Simulation summary

[rev-vdW-DF2] SnPtTe3S [P1]: crystallographic density Dx = 7.473 g/cc, average nearest-neighbour interatomic distance = 2.615 Å, a = 6.334 Å, b = 7.913 Å, c-axis lattice parameter = 7.940 Å, average bond length from Te to its 3 closest atoms = 2.832 Å
[HSE06] silver aluminum telluride [P2_1/c, #14]: crystallographic density Dx = 5.326 g/cc, average nearest-neighbour interatomic distance = 2.672 Å, a = 8.395 Å, b = 8.399 Å, c-axis lattice parameter = 7.565 Å, interaxial angle β in the conventional cell = 114.2 degrees
[r2SCAN+D3(BJ)] ordered ZrTe0.25S1.75 [Cm, #8]: crystallographic density Dx = 4.086 g/cc, average nearest-neighbour interatomic distance = 2.586 Å, a = 25.28 Å, b = 3.709 Å, c-axis lattice parameter = 6.419 Å, interaxial angle β in the conventional cell = 104.5 degrees
[r2SCAN] YScGa6Al4N12 [C2, #5]: crystallographic density Dx = 4.849 g/cc, average nearest-neighbour interatomic distance = 1.935 Å, a = 9.059 Å, b = 9.133 Å, c-axis lattice parameter = 7.221 Å, interaxial angle β in the conventional cell = 108.3 degrees
[HSE06] ordered Li4OBr0.5Cl1.5 [Amm2, #38]: crystallographic density Dx = 2.378 g/cc, average nearest-neighbour interatomic distance = 2.107 Å, a = 5.419 Å, b = 5.420 Å, c-axis lattice parameter = 13.02 Å, average bond length from Br to its 9 closest atoms = 2.755 Å
[HSE06] Ba4Ca3MgGe4 [Pm, #6]: crystallographic density Dx = 4.206 g/cc, average nearest-neighbour interatomic distance = 3.169 Å, a = 8.479 Å, b = 4.998 Å, c-axis lattice parameter = 9.172 Å, interaxial angle β in the conventional cell = 91.15 degrees
[HSE06] Au3TaS4 [P-43m, #215]: crystallographic density Dx = 7.051 g/cc, average nearest-neighbour interatomic distance = 2.402 Å, a = 5.963 Å, average bond length from S to its 4 closest atoms = 2.467 Å
[PBEsol] La6IrRhO14 [C2/m, #12] (remark: doubtful): crystallographic density Dx = 7.237 g/cc, average nearest-neighbour interatomic distance = 2.130 Å, a = 7.373 Å, b = 11.14 Å, c-axis lattice parameter = 7.559 Å, interaxial angle β in the conventional cell = 90.20 degrees
[r2SCAN] ordered Mg0.5Hg0.5Te0.75Se0.25 [Pm, #6]: crystallographic density Dx = 5.795 g/cc, average nearest-neighbour interatomic distance = 2.721 Å, a = 6.375 Å, b = 4.538 Å, c-axis lattice parameter = 9.028 Å, interaxial angle β in the conventional cell = 90.02 degrees
[r2SCAN] Hg4Zn2Se3Te2S [Cm]: crystallographic density Dx = 7.074 g/cc, average nearest-neighbour interatomic distance = 2.565 Å, a = 43.27 Å, b = 4.310 Å, c-axis lattice parameter = 7.440 Å, interaxial angle β in the conventional cell = 99.59 degrees
[PBEsol] Ti2CuAlPt [Amm2, #38]: crystallographic density Dx = 8.793 g/cc, average nearest-neighbour interatomic distance = 2.656 Å, a = 3.815 Å, b = 3.787 Å, c-axis lattice parameter = 19.94 Å, average bond length from Al to its 12 closest atoms = 2.748 Å
[PBEsol] Co2PtNi6 [C2/m, #12]: crystallographic density Dx = 11.17 g/cc, average nearest-neighbour interatomic distance = 2.438 Å, average bond length from Pt to its 12 closest atoms = 2.533 Å
[r2SCAN] ordered TaSi0.5Ge1.5 [Amm2, #38]: crystallographic density Dx = 10.72 g/cc, average nearest-neighbour interatomic distance = 2.734 Å, a = 4.743 Å, b = 4.741 Å, c-axis lattice parameter = 8.376 Å, average bond length from Ge to its 10 closest atoms = 2.763 Å
[PBEsol] ordered ZrTe0.75Se0.25 [Pm, #6]: crystallographic density Dx = 7.529 g/cc, average nearest-neighbour interatomic distance = 2.806 Å, a = 6.816 Å, b = 3.679 Å, c-axis lattice parameter = 7.272 Å, interaxial angle β in the conventional cell = 90.39 degrees
[HSE06] Mg2ZnCd2HgTe6 [Cm]: crystallographic density Dx = 5.357 g/cc, average nearest-neighbour interatomic distance = 2.768 Å, a = 16.92 Å, b = 4.561 Å, c-axis lattice parameter = 10.89 Å, interaxial angle β in the conventional cell = 105.6 degrees
[r2SCAN] Sn3Ge3Si5C [Cm]: crystallographic density Dx = 4.526 g/cc, average nearest-neighbour interatomic distance = 2.308 Å, a = 14.80 Å, b = 3.945 Å, c-axis lattice parameter = 9.510 Å, interaxial angle β in the conventional cell = 106.3 degrees
[r2SCAN] Ta3NbRu12 [Im-3m]: crystallographic density Dx = 13.23 g/cc, average nearest-neighbour interatomic distance = 2.734 Å, a = 7.743 Å, average bond length from Nb to its 12 closest atoms = 2.741 Å, average bond length from Ta to its 12 closest atoms = 2.736 Å
[r2SCAN] BeHg2S3 [Cmc2_1, #36]: crystallographic density Dx = 6.558 g/cc, average nearest-neighbour interatomic distance = 2.262 Å, a = 11.76 Å, b = 6.820 Å, c-axis lattice parameter = 6.392 Å, average bond length from Be to its 4 closest atoms = 2.128 Å
[HSE06] Mg3SeS2 [Pm, #6]: crystallographic density Dx = 2.514 g/cc, average nearest-neighbour interatomic distance = 2.468 Å, a = 7.063 Å, b = 4.080 Å, c-axis lattice parameter = 10.18 Å, interaxial angle β in the conventional cell = 103.4 degrees
[r2SCAN] ordered LaSe0.5S0.5 [P4/mmm, #123]: crystallographic density Dx = 5.971 g/cc, average nearest-neighbour interatomic distance = 3.001 Å, average bond length from S to its 6 closest atoms = 3.001 Å, average bond length from Se to its 6 closest atoms = 3.001 Å
[r2SCAN] Co6Mg3AlSi2 [Immm, #71]: crystallographic density Dx = 6.149 g/cc, average nearest-neighbour interatomic distance = 2.439 Å, a = 4.018 Å, b = 5.687 Å, c-axis lattice parameter = 12.04 Å, average bond length from Si to its 8 closest atoms = 2.440 Å
[rev-vdW-DF2] SbNSe [P2_1/c, #14]: crystallographic density Dx = 3.825 g/cc, average nearest-neighbour interatomic distance = 2.095 Å, a = 8.774 Å, b = 4.672 Å, c-axis lattice parameter = 9.201 Å, interaxial angle β in the conventional cell = 98.55 degrees
[rev-vdW-DF2] Sn4SbAs3S2Te8 [Cm, #8]: crystallographic density Dx = 6.090 g/cc, average nearest-neighbour interatomic distance = 2.888 Å, a = 34.50 Å, b = 4.211 Å, c-axis lattice parameter = 7.320 Å, interaxial angle β in the conventional cell = 102.2 degrees
[HSE06] Rb2InBiBr5Cl [P1, #1]: crystallographic density Dx = 3.817 g/cc, average nearest-neighbour interatomic distance = 2.978 Å, a = 8.330 Å, b = 8.349 Å, c-axis lattice parameter = 8.205 Å, nearest-neighbor distance averaged over Cl atoms = 2.720 Å